Simulation summary

With PBE+D3, we obtain for GaAl₂PAs₂ (I4̄m2, #119) a calculated smallest direct gap of 1.343 eV. With PBE+D3(BJ), we obtain for ordered VS₁.₅Se₀.₅ (P3̄m1, #164) a formation energy of -0.91 eV/atom.